Computed values

Calculations on a CoIn2Ni(110) slab [P4/mmm, tetragonal] (6.6 Å film) with DFT (PBEsol) yield a surface energy of 1.22 J/m².
Calculations on a neutral Mo-on-S antisite in WMoSTe3 [P3m1] (24-atom cell) with HSE06 hybrid DFT yield a calculated widest gap near the Fermi level of 0.239 eV and a calculated gap between filled and empty levels of 0.000 eV.
Calculations on the (110) surface of SnGeTe2 [P4/mmm] (9.2 Å film) with HSE06 hybrid DFT (remark: doubtful: the step to a band edge, which was taken from another method's bands, may not hold here) yield an ionization potential of 4.18 eV.
With DFT (PBEsol), we obtain for the (110) surface plane of MgWO4 (magnesium tungsten oxide) [I41/amd, tetragonal] (9.5 Å film) an ionization potential of 7.27 eV.